{"formula": "amorphous InGaZnO4 of low density (4.75 g/cm³)", "case": "O atom (of a hydroxyl; neighbours Ga at 1.94 Å (which has 4 O), Zn at 2.19 Å (4 O), Zn at 2.21 Å (4 O); H at 0.989 Å; 0.99 Å from the defect) at interstitial H (charge +1; as a hydroxyl; nearest metals Ga at 2.4 Å, Ga at 2.6 Å, Zn at 2.7 Å, Zn at 2.9 Å and In at 3.2 Å)", "xc": "HSE06 ΔSCF on r2SCAN geometries", "remark": "a learned potential made the glass; without the cell's charged background, about 0.2 eV higher per unit of positive charge", "O 1s core-level shift (CLS) from the mean O binding energy in the pristine film [eV]": 1.70}
{"formula": "amorphous SiO2 with 4.1 OH groups/nm²", "case": "O atom (in C4H10OSi; bonded to C and Si; accepting an H bond from O) of the adsorbed product of the step O-H* + O-Si(nPr)(OMe)2* → (O)2Si(nPr)(OMe)* + MeOH (earlier: Si(nPr)(OMe)3 binds at O-H and loses OMe as MeOH), coverage 0.69 per nm²", "xc": "r2SCAN ΔSCF on r2SCAN+rVV10 geometries", "remark": "not checked against measurements; one small patch, and a learned potential made the glass; the surface is metastable, as it has a lower form; the product may have lower forms", "core-level O 1s binding-energy shift (relative to O bonded to C and Si in gaseous Si(nPr)(OMe)3) [eV]": 0.63, "initial-state part of the O 1s shift (relative to O bonded to C and Si in gaseous Si(nPr)(OMe)3) [eV]": 1.37, "final-state (screening) part of the O 1s shift (relative to O bonded to C and Si in gaseous Si(nPr)(OMe)3) [eV]": -0.74}